Nb₅P (niobium phosphide) (#65) was studied in PET-OMat-S (machine-learned potential), where its lowest optical phonon at the zone centre (negative if imaginary) equals 23.25 cm⁻¹.

intermetallic Pd₂NiSn (#129) was studied in r2SCAN meta-GGA, where its lowest optical phonon at the zone centre (negative if imaginary) equals 83.65 cm⁻¹.

Within HSE06 hybrid DFT, intermetallic InAl₂ (#139) (remark: doubtful: it relaxed to a cell whose proportions differ from the given one's by over 8%) is found to have a lowest optical phonon at the zone centre (negative if imaginary) of 57.42 cm⁻¹.

Bi₄STe₅ (#8) was studied in GFN1-xTB (tight binding), where its lowest optical phonon at the zone centre (negative if imaginary) equals 31.74 cm⁻¹.

intermetallic Ag₂NiAl₃ (#156) was studied in MACE-MPA-0 (machine-learned potential), where its lowest optical phonon at the zone centre (negative if imaginary) equals 37.66 cm⁻¹.

Within r2SCAN meta-GGA, SrTiH₄ (strontium titanium hydride) (#166) is found to have a lowest optical phonon at the zone centre (negative if imaginary) of 126.0 cm⁻¹.

Within DFT (PBEsol), KAgMnCl6 (P312) is found to have a lowest optical phonon at the zone centre (negative if imaginary) of 14.80 cm⁻¹.

Within rVV10, CCl₃F₃Si (#12) (under 2 GPa pressure) is found to have a lowest optical phonon at the zone centre (negative if imaginary) of 15.57 cm⁻¹.

Pt₂GaSi (platinum gallium silicide) (#11) was studied in MACE-MPA-0 (machine-learned potential), where its lowest optical phonon at the zone centre (negative if imaginary) equals 58.67 cm⁻¹.

Within Stillinger-Weber (force field), CdZn4S2Te3 (Cm) is found to have a lowest optical phonon at the zone centre (negative if imaginary) of 72.55 cm⁻¹.

Within rev-vdW-DF2, RbLiSe (rubidium lithium selenide) (#129) (uniaxial strain ε = +1.2% along [100]) is found to have a lowest optical phonon at the zone centre (negative if imaginary) of 65.86 cm⁻¹.

Within DFT (PBEsol), BaZnS2O8 (P-3) is found to have a lowest optical phonon at the zone centre (negative if imaginary) of 85.36 cm⁻¹, a mean electronic relative permittivity of 2.894, a long-wavelength refractive index (mean over directions) of 1.701 and a birefringence (extraordinary less ordinary index) of -0.010.

Within PET-OMat-S (machine-learned potential), OsSnPb (Ima2) is found to have a lowest optical phonon at the zone centre (negative if imaginary) of -65.63 cm⁻¹.

Within rev-vdW-DF2, LaInSe₃ (lanthanum indium selenide) (#160) is found to have a lowest optical phonon at the zone centre (negative if imaginary) of 26.02 cm⁻¹.

Within PET-OMat-S (machine-learned potential), Cu₃AsTe₄ (#6) is found to have a lowest optical phonon at the zone centre (negative if imaginary) of 31.23 cm⁻¹.

Within SevenNet-0 (machine-learned potential), BeZn₄Se₂Te₃ (#160) is found to have a lowest optical phonon at the zone centre (negative if imaginary) of 24.29 cm⁻¹.

intermetallic Sc₅RhZn₄ (#123) was studied in SevenNet-l3i5 (machine-learned potential), where its lowest optical phonon at the zone centre (negative if imaginary) equals 48.41 cm⁻¹.

Within rVV10, C10H6B2F4N4 (C2/m) is found to have a lowest optical phonon at the zone centre (negative if imaginary) of 58.81 cm⁻¹.

intermetallic W₂CoNiAl₄ (#99) was studied in DFT (PBEsol), where its lowest optical phonon at the zone centre (negative if imaginary) equals 57.53 cm⁻¹.

Within PET-MAD-S 1.6 (machine-learned potential), intermetallic Au₅Li₄ (#139) is found to have a lowest optical phonon at the zone centre (negative if imaginary) of 35.83 cm⁻¹.

HfPtS₄ (hafnium platinum sulfide) (#109) was studied in PET-MAD-S 1.6 (machine-learned potential), where its lowest optical phonon at the zone centre (negative if imaginary) equals -45.60 cm⁻¹.

Within rVV10, C₁₅H₁₀O₂ (#2) (under 0.5 GPa pressure) (remark: doubtful: the cell isn't fully relaxed) is found to have a lowest optical phonon at the zone centre (negative if imaginary) of 37.34 cm⁻¹.

Ti₂SiSbTe₂ (#115) was studied in HSE06+D3(BJ), where its lowest optical phonon at the zone centre (negative if imaginary) equals 101.9 cm⁻¹.

Within DFT (PBEsol), BaYNaTe₃ (barium yttrium sodium telluride) (#63) is found to have a lowest optical phonon at the zone centre (negative if imaginary) of 32.63 cm⁻¹.

Within PET-OMAD-S (machine-learned potential), intermetallic TaRuCo₂ (#123) (uniaxial strain ε = +2.4% along [100]) is found to have a lowest optical phonon at the zone centre (negative if imaginary) of 144.9 cm⁻¹.

Within MACE-MPA-0 (machine-learned potential), intermetallic Rh₅Pd₂Zn (#139) is found to have a lowest optical phonon at the zone centre (negative if imaginary) of 102.5 cm⁻¹.

Within rVV10, C₅H₅BrClN (#29) (under 1 GPa pressure) is found to have a lowest optical phonon at the zone centre (negative if imaginary) of 16.93 cm⁻¹.

Within HSE06+D3(BJ), C₅H₈NO₃PS (#14) (under 1.5 GPa pressure) is found to have a lowest optical phonon at the zone centre (negative if imaginary) of 60.79 cm⁻¹.

intermetallic WCo₇ (#225) was studied in PET-OMat-S (machine-learned potential), where its lowest optical phonon at the zone centre (negative if imaginary) equals 92.69 cm⁻¹.

Zn4Sb2S (I4/mmm) was studied in PET-MAD-S 1.6 (machine-learned potential), where its lowest optical phonon at the zone centre (negative if imaginary) equals -89.80 cm⁻¹.

Within PET-OMat-S (machine-learned potential), CaMgCo₂Si₂ (calcium magnesium cobalt silicide) (#164) is found to have a lowest optical phonon at the zone centre (negative if imaginary) of 150.0 cm⁻¹.

ZrTa₂SiC₄ (#156) was studied in HISS, where its lowest optical phonon at the zone centre (negative if imaginary) equals 68.95 cm⁻¹.